[r2SCAN+rVV10] amorphous SiO2 with a methylated surface, used as a model of SiOCH, having 2.8 Si-CH3 and 1.4 OH per square nanometer, reaction O-H* + Ru(dmpd)2 → O-Ru(dmpd)* + Hdmpd (Ru(dmpd)2 = bis(2,4-dimethylpentadienyl)ruthenium), lateral cell area: 1.45 nm² (remark: one patch of a glass that a learned potential made; the slab may have a lower form): d(Ru–O) of the new bond in the product = 1.93 Å